amorphous In-Ga oxide (In:Ga = 1:1), O atom (bonded to 1 In and 2 Ga; 3.49 Å from the defect) at interstitial H (charge +1; as a hydroxyl; nearest metals Ga at 2.3 Å, Ga at 2.4 Å, Ga at 2.7 Å, Ga at 2.8 Å and In at 2.9 Å) / r2SCAN meta-GGA (remark: such values missed their lab check; a learned potential made the glass) / NQCC C_Q for ¹⁷O 6.05 MHz / electric field gradient asymmetry parameter 0.37